Simulation summary

## AlH(CH3)2 on Me-amd-precovered Al/Sc-terminated Al3Sc(111) (2.5 Me-amd/nm²), 2.03 nm² cell, Me-amd: N,N'-dimethylacetamidinate
RPBE//rev-vdW-DF2 results
remark: the same calculation in rev-vdW-DF2 missed its lab check on clean surfaces; an adsorbed state may be short-lived; the clean surface's cell may differ in width
change in adsorbate binding energy from the clean surface (positive = weakened, negative = strengthened): 1.40 eV

## AlCl3 adsorbed on Al-terminated RuAl(100) precovered with 11.2 CO per nm², 1.07 nm² cell
RPBE//rev-vdW-DF2 results
remark: the same calculation in rev-vdW-DF2 missed its lab check on clean surfaces; it may split as it lands; it binds differently on the clean surface
change in adsorbate binding energy from the clean surface (positive = weakened, negative = strengthened): 1.82 eV

## Al(C2H5)3/Al-terminated θ-CuAl2(001) with 2.2 hfac nm⁻² preadsorbed, 1.83 nm² cell, hfac: hexafluoroacetylacetonate
rev-vdW-DF2 results
remark: this method missed its lab check on clean surfaces; the layer rearranges into a lower form than its reference; the search may have missed a lower arrangement of the layer; the clean surface's cell may differ in width; it binds differently on the clean surface
change in adsorbate binding energy from the clean surface (positive = weakened, negative = strengthened): 0.53 eV

## SiH2I at Si-terminated MoSi2(112) (tetragonal polymorph) precovered by 2.4 (CH3)3CN per nm², A = 1.65 nm²
rev-vdW-DF2 results
remark: this method missed its lab check on clean surfaces; the clean surface's cell may differ in width
change in adsorbate binding energy from the clean surface (positive = weakened, negative = strengthened): 0.35 eV

## adsorbed TaBr5 on Si-terminated TaSi2(10-12) carrying 6.5 pre-adsorbed Br per nm², A = 1.53 nm²
RPBE//rev-vdW-DF2 results
remark: the same calculation in rev-vdW-DF2 missed its lab check on clean surfaces; an adsorbed state may be short-lived; the clean surface was searched harder than the layer; it binds differently on the clean surface
change in adsorbate binding energy from the clean surface (positive = weakened, negative = strengthened): 0.75 eV

## H2 adsorbed on Si-terminated MnP-type RhSi(011) (axes b < a < c) precovered with 8.8 Cl per nm², 1.58 nm² cell
r2SCAN+rVV10//rev-vdW-DF2 results
remark: the same calculation in rev-vdW-DF2 missed its lab check on clean surfaces; it binds differently on the clean surface
change in adsorbate binding energy from the clean surface (positive = weakened, negative = strengthened): -0.16 eV

## adsorbed CH3NC(CH2)NCH3 on Si-terminated CoSi2(111) carrying 5.4 pre-adsorbed Cl per nm², A = 1.12 nm²
r2SCAN+rVV10//rev-vdW-DF2 results
remark: the same calculation in rev-vdW-DF2 missed its lab check on clean surfaces; the surface itself rearranges; the layer rearranges into a lower form than its reference
change in adsorbate binding energy from the clean surface (positive = weakened, negative = strengthened): -0.72 eV

## N adsorbed as a single atom on Ru(0001) carrying 3.1 CH3C(NCH3)2 fragments/nm², 1.59 nm² cell, Me-amd: N,N'-dimethylacetamidinate
RPBE//rev-vdW-DF2 results
remark: the same calculation in rev-vdW-DF2 missed its lab check on clean surfaces; the clean surface's cell may differ in width
change in adsorbate binding energy from the clean surface (positive = weakened, negative = strengthened): 0.21 eV

## SiH2Cl2 adsorbed on Si-terminated NbSi2(10-12) precovered with 7.8 CH3O per nm², 1.53 nm² cell
rev-vdW-DF2 results
remark: this method missed its lab check on clean surfaces; the surface itself rearranges; an adsorbed state may be short-lived; it may split as it lands; it binds differently on the clean surface
change in adsorbate binding energy from the clean surface (positive = weakened, negative = strengthened): 0.66 eV

## CH3OH adsorbed on Rh(111) precovered with 1.9 (MeCp) per nm², 1.57 nm² cell
r2SCAN+rVV10//rev-vdW-DF2 results
remark: the same calculation in rev-vdW-DF2 missed its lab check on clean surfaces; the slab's lower magnetic state isn't used; the clean surface's cell may differ in width; it binds differently on the clean surface
change in adsorbate binding energy from the clean surface (positive = weakened, negative = strengthened): 0.23 eV

## Al(CH3)3 adsorbed on Mo(321) with a precoverage of 7.2 CH3 nm⁻², A = 1.11 nm²
r2SCAN+rVV10//rev-vdW-DF2 results
remark: the same calculation in rev-vdW-DF2 missed its lab check on clean surfaces; it may split as it lands; an adsorbed state may be short-lived; the search may have missed a lower arrangement of the layer; it binds differently on the clean surface
change in adsorbate binding energy from the clean surface (positive = weakened, negative = strengthened): 2.14 eV

## Al(C2H5)3 on Al/Ni-terminated NiAl(110) with preadsorbed acac (1.2 nm⁻²), 1.64 nm² cell, acac: acetylacetonate
optB88-vdW//rev-vdW-DF2 results
remark: the same calculation in rev-vdW-DF2 missed its lab check on clean surfaces; the clean surface's cell may differ in width
change in adsorbate binding energy from the clean surface (positive = weakened, negative = strengthened): -0.16 eV

## Ni(tmeda)Cl2 adsorbed on Ni/Si-terminated NiSi(111) precovered with 2.6 N(CH3)2 per nm², 1.54 nm² cell, tmeda: tetramethylethylenediamine
r2SCAN+rVV10//rev-vdW-DF2 results
remark: the same calculation in rev-vdW-DF2 missed its lab check on clean surfaces; an adsorbed state may be short-lived; it may split as it lands; may be bound too weakly, as this method favours another spin; it binds differently on the clean surface
change in adsorbate binding energy from the clean surface (positive = weakened, negative = strengthened): 1.78 eV

## MoI4 adsorbed on the Si-terminated Mo3Si(110) surface precovered with 17.7 Si atoms/nm², A = 1.35 nm²
r2SCAN+rVV10//rev-vdW-DF2 results
remark: the same calculation in rev-vdW-DF2 missed its lab check on clean surfaces; the surface itself rearranges; it may split as it lands; the search may have missed a lower arrangement of the layer
change in adsorbate binding energy from the clean surface (positive = weakened, negative = strengthened): 0.65 eV

## Ti(C6H6)2 adsorbed on Si-terminated C54-TiSi2(111) precovered with 8.8 Cl per nm², 1.82 nm² cell
r2SCAN+rVV10//rev-vdW-DF2 results
remark: the same calculation in rev-vdW-DF2 missed its lab check on clean surfaces; the surface itself rearranges; an adsorbed state may be short-lived; the layer has a lower arrangement that the search missed; may include a further rebuilding of the surface; it binds differently on the clean surface
change in adsorbate binding energy from the clean surface (positive = weakened, negative = strengthened): -0.28 eV

## NH3 adsorbed on Ir(111) precovered with 1.2 (Cp) per nm², 1.61 nm² cell
rev-vdW-DF2 results
remark: this method missed its lab check on clean surfaces; the clean surface's cell may differ in width
change in adsorbate binding energy from the clean surface (positive = weakened, negative = strengthened): 0.27 eV